First-principles data

The reaction O-H* + Ru(tmm)(CO)3 → O-Ru(CO)3(tmm·H)* (Ru(tmm)(CO)3 = tricarbonyl(trimethylenemethane)ruthenium) at a full inhibitor layer of (dimethylamino)trimethylsilane (bound by SiMe3(NMe2) + H* → SiC3H9* + C2H7N; 2.7 per nm²) on amorphous Al2O3 film surface with an areal OH density of 7.2/nm² (surface cell area 1.11 nm², p = 10 Pa) was studied in transition-state theory on ωB97M-V//r2SCAN+rVV10 (remark: not checked against measurements; one patch of a glass that a learned potential made; the product can fall back, so it assumes a further step that takes 1 s; the slab has a lower form; with estimated vibrations), where its log10 of the net rate per site in s⁻¹ at 150 °C, ignoring competing reactions equals -24.7, its log10 of the net rate per site in s⁻¹ at 250 °C, ignoring competing reactions equals -22.7 and its log10 of the net rate per site in s⁻¹ at 350 °C, ignoring competing reactions equals -21.3. An In atom (bonded to 6 O; 3.67 Å from the defect) at an O vacancy (charge 0; the missing O was bonded to 2 In and 2 Zn; nearest metals Zn at 1.5 Å, In at 1.9 Å, In at 2.4 Å, Zn at 2.6 Å and Zn at 3.0 Å) in amorphous In-Zn oxide (In:Zn = 1:3) was studied in r2SCAN (remark: not checked against measurements; a learned potential made the glass; it may ionize in a larger cell; includes a lasting rearrangement of the glass; with the core hole its sign may differ), where its In 1s binding energy shift without final-state effects, relative to the In average in the defect-free film equals 0.31 eV and its defect-induced initial-state shift in the In 1s binding energy of the same atom equals -0.03 eV. Within CCSD(T)//ωB97X-D3(BJ), the exchange reaction GaF3(g) + AlCl3(g) → GaClF2(g) + AlCl2F(g) (remark: not checked against measurements) is found to have a heat of reaction ΔH at 298 K of -60.2 kJ/mol. Within harmonic transition-state theory on RPBE//rev-vdW-DF2, the surface reaction cyclo[CCHCHCHCH](a) → CHCHCHCHC(a) on the W(110) facet is found to have a log10 of the rate constant of the forward reaction in s⁻¹ at 200 °C of 9.2, a log10 of the rate constant of the forward reaction in s⁻¹ at 300 °C of 9.9, a log10 of the rate constant of the forward reaction in s⁻¹ at 400 °C of 10.4 and a log10(k_rev/s⁻¹) at 300 °C of 0.5. An O atom (neighbours Ga at 1.79 Å (which has 4 O), In at 2.02 Å (5 O)) in amorphous InGaZnO4 (a-InGaZnO4) (pristine, quenched model 8, 1 eV broadening, energies calibrated against the measured ZnO peak) was studied in r2SCAN with a full core hole (remark: not checked against measurements; a learned potential made the glass), where its maximum cross-section σ_max of the 1st of 3 O K-edge absorption peaks equals 0.85 Mb, its O K-edge XAS peak cross-section (peak 2 of 3) equals 1.00 Mb and its O K-edge XAS peak height (absolute cross section, 3rd of 3 peaks) equals 0.48 Mb. Within HSE06 on r2SCAN geometries, an O atom (bonded to 4 Zn; 3.94 Å from the defect) at an O vacancy holding two H (charge +2; as one H on metal and a hydroxyl; the missing O was bonded to 2 Ga and 1 Zn; nearest metals Ga at 1.9 Å, Ga at 2.0 Å, Zn at 2.9 Å, Ga at 3.3 Å and Ga at 3.3 Å) in amorphous In-Ga-Zn-O (In:Ga:Zn = 1:3:2) (remark: such values missed their lab check; a learned potential made the glass) is found to have a nuclear quadrupole coupling constant C_Q of ¹⁷O of -1.31 MHz. Within CCSD(T)//ωB97X-D3(BJ), the gas-phase DEA reaction SnOBr + e⁻ → SnO + Br⁻ (remark: not checked against measurements) is found to have a thermochemical onset at 0 K of -2.13 eV. Within r2SCAN, an O atom (bonded to 1 Ga and 2 Zn; 3.12 Å from the defect) at an O vacancy holding one H (charge -1; as H on metal; the missing O was bonded to 1 Ga and 3 Zn; nearest metals Zn at 1.4 Å, Zn at 1.4 Å, Zn at 1.6 Å, Zn at 3.4 Å and Zn at 3.4 Å) in amorphous In-Ga-Zn-O (In:Ga:Zn = 1:3:6) (remark: such values missed their lab check; a learned potential made the glass; metals trap two of the electrons, and in HSE06 such forms are almost never as stable as charge +1) is found to have a nuclear quadrupole coupling constant C_Q of ¹⁷O of 4.84 MHz and an EFG asymmetry parameter η of 0.47. Within rev-vdW-DF2, CF3CHO adsorbed on Rh(111) is found to have a smallest bond length between O of the adsorbate and Rh of the surface of 2.15 angstrom, a smallest bond length between C of the adsorbate and Rh of the surface of 2.07 angstrom, an O–C bond length in the adsorbate of 1.39 angstrom, a C–H bond length in the adsorbate of 1.11 angstrom, a length of the C–C bond in the adsorbed state of 1.52 angstrom and a longest C-F bond length in the adsorbate of 1.37 angstrom. Within PBE0-D3(BJ)//ωB97X-D3(BJ), gaseous Zr(NH2)(NMe2)2 (name: amidobis(dimethylamido)zirconium) (remark: not checked against measurements) is found to have a first vertical ionization energy of 5.38 eV, an adiabatic ionization energy of 5.33 eV, an adiabatic electron affinity of 0.01 eV and an anion vertical electron detachment energy (VEDE) of 0.16 eV. Within transition-state theory on r2SCAN+rVV10, the reaction C2H5O* + H2 → EtOH + H* at a full inhibitor layer of ethanol (bound by EtOH + OH* → C2H5O* + H2O; 3.4 per nm²) on amorphous SiO2 film surface with an areal OH density of 4.1/nm² (surface cell area 1.45 nm², p = 10 Pa) (remark: this method missed its lab check on layers' densities and losses; one patch of a glass that a learned potential made; the saddle covers only part of the step; the slab has a lower form) is found to have an Arrhenius parameter E_a for the rate constant from the adsorbed state at 250 °C of 2.24 eV, a base-10 logarithm of the Arrhenius A factor for reaction from the adsorbed precursor state in s⁻¹ at 250 °C of 10.1, a log k (base 10, k in s⁻¹) for the surface reaction from the adsorbed state at 250 °C of -11.4, a log10 of the rate constant of the reverse reaction in s⁻¹ at 250 °C of 0.6 and a log10 of the reactive uptake coefficient at 250 °C of -23.6. Within harmonic transition-state theory on r2SCAN+rVV10//rev-vdW-DF2, the reaction SiI* → I* + Si* on Si-terminated hexagonal MoSi2(10-11) (remark: the same calculation in rev-vdW-DF2 missed its lab check on barriers; the surface itself rearranges; the barrier may be too low, as DFT didn't follow the whole path) is found to have a log10 of the site-normalized backward rate constant in s⁻¹ at unit coverages, 300 °C of 4.3. Within rev-vdW-DF2//r2SCAN+rVV10, the reaction SiHCl(g) → SiHCl* (addition to dangling bonds; the Si atom bridges the two sites) at neighbouring atoms of two dimers in one row (bare Si and bare Si) on clean Si(001) 2×1 (2.36 nm² supercell) (remark: not checked against measurements; a state with two lone dangling bonds may have a lower, spin-polarized form) is found to have an E(product) − E(separated reactants) of -2.72 eV. AlH(CH3)F adsorbed on Al-terminated γ-TiAl(110) was studied in rev-vdW-DF2, where its change in zero-point energy upon adsorption equals 0.01 eV, its net adsorbate charge (Bader partitioning of the electron density) equals -1.04 e, its work function change upon adsorption at one adsorbate per 1.37 nm² equals 0.02 eV and its highest adsorbate normal-mode frequency (harmonic approximation) equals 3013 cm⁻¹. Within ωB97X-D3(BJ), gaseous SiH2(OH2)⁻ (doublet, in loosely held pieces, anion of: aquadihydridosilicon) is found to have a Hirshfeld charge on Si of -0.50 e and a Hirshfeld spin on Si of 0.91. Within r2SCAN+rVV10, the removal of one surface atom as SiF3(g) on Si0.5Ge0.5(100)-(2×1), with one H on each dimer atom, after adsorbing 4.9 HF per nm² (1.23 nm² cell) (remark: not checked against measurements; a rebuilt layer, which a real surface needn't reach; an upper bound; one random arrangement of the alloy) is found to have a removal energy of the most easily removed site found, with surface species providing any ligands of 3.13 eV.